First-principles data

[HSE06] AlN, titanium–zirconium defect pair (Ti_Al–Zr_Al), charge -1, spin 1/2, about Cs symmetry, nucleus: N with 3 Al at 1.87 to 1.89 Å, 1 Ti at 2.09 Å and 1 Zr at 2.59 Å, 2.59 Å from the atom with the most spin (remark: the ground state is unsure): nitrogen-14 hyperfine interaction tensor eigenvalue closest to zero = 2.43 MHz, principal component of A(¹⁴N) with the second-largest magnitude = -3.21 MHz, principal ¹⁴N hyperfine coupling constant of largest magnitude = -3.63 MHz, core spin-polarisation contribution to the ¹⁴N Fermi contact term = -0.73 MHz
[HSE06] GaN, mercury atom occupying a gallium lattice site, charge 0, spin 1/2, about Cs symmetry, nucleus: N with 3 Ga at 1.90 to 1.92 Å and 1 Hg at 2.18 Å, 3.59 Å from the atom with the most spin, mean of 2 alike: nitrogen-14 hyperfine interaction tensor eigenvalue closest to zero = -1.48 MHz, principal component of A(¹⁴N) with the second-largest magnitude = -1.65 MHz, principal ¹⁴N hyperfine coupling constant of largest magnitude = 7.47 MHz, core spin-polarisation contribution to the ¹⁴N Fermi contact term = -2.89 MHz
[HSE06] β-Si3N4, magnesium–silicon defect pair (Mg_Si–Si_N), charge -2, spin 1/2, on the N site with 3 Si at a mean 1.74 Å, about Cs symmetry, nucleus: N with 2 Si at 1.65 to 1.66 Å and 1 Mg at 1.95 Å, 2.8 Å from the atom with the most spin, mean of 2 alike: nitrogen-14 hyperfine interaction tensor eigenvalue closest to zero = 11.2 MHz, principal component of A(¹⁴N) with the second-largest magnitude = 11.3 MHz, principal ¹⁴N hyperfine coupling constant of largest magnitude = 19.1 MHz, core spin-polarisation contribution to the ¹⁴N Fermi contact term = -2.28 MHz
[HSE06] h-BN (No. 194), oxygen–oxygen defect pair (O_N–O_N), at the measured lattice, charge +1, spin 1/2, about Cs symmetry, nucleus: N with 3 B at 1.44 to 1.46 Å, 1.46 Å from the atom with the most spin: nitrogen-14 hyperfine interaction tensor eigenvalue closest to zero = 7.73 MHz, principal component of A(¹⁴N) with the second-largest magnitude = 7.88 MHz, principal ¹⁴N hyperfine coupling constant of largest magnitude = 13.6 MHz, core spin-polarisation contribution to the ¹⁴N Fermi contact term = -0.95 MHz
[HSE06] sinoite (Si2N2O), fluorine–nitrogen defect pair (F_O–N_O), charge +1, spin 1/2, about Cs symmetry, nucleus: N with 3 Si at 1.68 to 1.74 Å, 2.64 Å from the atom with the most spin, mean of 2 alike: nitrogen-14 hyperfine interaction tensor eigenvalue closest to zero = 6.07 MHz, principal component of A(¹⁴N) with the second-largest magnitude = 6.18 MHz, principal ¹⁴N hyperfine coupling constant of largest magnitude = 13.9 MHz, core spin-polarisation contribution to the ¹⁴N Fermi contact term = -2.30 MHz
[HSE06] θ-Al2O3, nitrogen–silicon defect pair (N_O–Si_Al), charge +1, spin 1/2, on the Al site with 4 O at a mean 1.77 Å and the O site with 3 Al at a mean 1.79 Å, about C1 symmetry, nucleus: N with 1 Si at 1.72 Å and 2 Al at 1.86 to 1.97 Å, part of the defect and with the most spin: nitrogen-14 hyperfine interaction tensor eigenvalue closest to zero = -12.8 MHz, principal component of A(¹⁴N) with the second-largest magnitude = -13.2 MHz, principal ¹⁴N hyperfine coupling constant of largest magnitude = 107 MHz, core spin-polarisation contribution to the ¹⁴N Fermi contact term = -39.4 MHz
[HSE06] monoclinic HfO2 (P21/c), N on O's site next to Ti on Hf's site, charge +2, spin 1/2, on the O site with 3 Hf at a mean 2.08 Å, about C1 symmetry, nucleus: N with 1 O at 1.37 Å, 1 Ti at 2.01 Å and 1 Hf at 2.34 Å, part of the defect and with the most spin: nitrogen-14 hyperfine interaction tensor eigenvalue closest to zero = -3.68 MHz, principal component of A(¹⁴N) with the second-largest magnitude = -8.97 MHz, principal ¹⁴N hyperfine coupling constant of largest magnitude = 115 MHz, core spin-polarisation contribution to the ¹⁴N Fermi contact term = -42.0 MHz
[HSE06] monoclinic ZrO2, chlorine–nitrogen defect pair (Cl_O–N_O), charge +1, spin 1/2, on the O site with 3 Zr at a mean 2.09 Å and the O site with 3 Zr at a mean 2.09 Å, about C1 symmetry, nucleus: N with 3 Zr at 2.16 to 2.23 Å, part of the defect and with the most spin (remark: this charge is never the stable one): nitrogen-14 hyperfine interaction tensor eigenvalue closest to zero = -18.2 MHz, principal component of A(¹⁴N) with the second-largest magnitude = -18.9 MHz, principal ¹⁴N hyperfine coupling constant of largest magnitude = 91.0 MHz, core spin-polarisation contribution to the ¹⁴N Fermi contact term = -37.4 MHz